Computed values

When gaseous CF (name: carbon monofluoride) is calculated with PBE0-D3(BJ)//ωB97X-D3(BJ), the adiabatic ionization energy is 9.39 eV.
When gaseous Hhfac (name: hexafluoroacetylacetone (enol)) is calculated with r2SCAN-D4//ωB97X-D3(BJ), the adiabatic ionization energy is 10.09 eV.
We ran B2GP-PLYP-D3(BJ)//ωB97X-D3(BJ) on gaseous IrI3 (name: iridium triiodide) (remark: not checked against measurements; a ground state's spin is unsure) and found that its adiabatic ionization energy is 7.95 eV and its adiabatic electron affinity is 3.35 eV.
We ran ωB97M-V//ωB97X-D3(BJ) on gaseous ZnMe2 (name: dimethylzinc) (remark: not checked against measurements) and found that its adiabatic ionization energy is 9.04 eV.